formula & symmetry & system & method & closest boron–oxygen distance, charge state +1 [Å] & B off-site displacement, q = +1 [Å] & closest boron–oxygen distance, charge state -1 [Å] & B off-site displacement, q = -1 [Å] & closest boron–oxygen distance, charge state -5 [Å] & B off-site displacement, q = -5 [Å] \\
\hline
O$_3$PbZr & Pbam & B$_{\mathrm{Zr}}$ & r²SCAN & 1.39 & 1.17 & 1.39 & 1.15 & 1.37 & 1.32 \\